Simulation summary

r2SCAN predicts that monoclinic Ca₃Ga₂Ge₂ (space group C2/m) has an avg. Im ε_inter for λ from 800 to 2500 nm of 11.

r2SCAN+rVV10 gives Bi3S4 (space group C2/m) a C_abs/V of a small sphere in water (400–700 nm) of 7.3 μm²/μm³ and a C_abs/V of a small sphere in water (700–1350 nm) of 5.5 μm²/μm³.

r2SCAN gives NiPd3Al4 (space group P4/mmm) a Ni-site V_zz of -0.33 ×10²¹ V/m², an EFG asymmetry (Ni) of 0.00, a modulus of the nickel nuclear quadrupole coupling e²Qq/h of 1.31 MHz and a highest nuclear quadrupole resonance frequency of nickel of 0.655 MHz.

r2SCAN gives Ni3In2S2 (space group R-3m) a N(E_F) of 0.42 per eV per atom.

r2SCAN predicts that orthorhombic Y₇NiSe₅ (space group Cmcm) has a N(E_F) of 0.50 per eV per atom.

r2SCAN shifted to the HSE06 gap predicts that alpha-potassium lutetium double tungstate has an index of refraction at 589 nm for light polarized 65° from the c-axis of 2.09, a refractive index n at 24° from [100] (λ = 589 nm) of 2.15 and a refractive index n_b at 589 nm of 2.15. When KLuW2O8 (C2/c) is measured, the refractive index is 2.03 (monoclinic I2/c, at 1000 nm, middle principal value).

r2SCAN predicts that PdO2 (space group P42/mnm) has a C_abs/V of a small sphere in water (400–700 nm) of 9.3 μm²/μm³ and a C_abs/V of a small sphere in water (700–1350 nm) of 11 μm²/μm³.

r2SCAN gives monoclinic TlMnNpS₄ (space group P2₁/m) a N(E_F) of 0.16 per eV per atom.

r2SCAN predicts that YBiSn2O7 (space group Imma) has an Y-site V_zz of -11.3 ×10²¹ V/m², an EFG asymmetry (Y) of 0.15, a Bi-site V_zz of -20.8 ×10²¹ V/m², an EFG asymmetry (Bi) of 0.02, a modulus of the bismuth nuclear quadrupole coupling e²Qq/h of 212 MHz and a highest nuclear quadrupole resonance frequency of bismuth of 35.4 MHz.

r2SCAN+U gives monoclinic RbMnHP₃O₁₀ (space group C2/c) a normalized volume derivative of the magnetic moment, (V/M)(dM/dV) of 0.08 and a B of 55.5 GPa.

r2SCAN gives hexagonal ScMgZn₂ (space group P6₃/mmc) an E_f of -0.29 eV/atom.

r2SCAN shifted to the HSE06 gap + spin-orbit coupling predicts that Na2Pb3Br8 (space group C2/m) has a static index of refraction (electronic only) of 2.09, an optical dielectric constant of 4.36, a n(589 nm) of 2.21, a static electronic birefringence of 0.007, a Δn(589 nm) of 0.011 and an Abbe value of 12.